DFT results

TiZr2S5Se (Cm), (001) in-plane biaxial strain of -2.25% by HSE06+D3(BJ) -> calculated minimum direct band gap 1.259 eV, median of the energy distribution of optical transitions 4.034 eV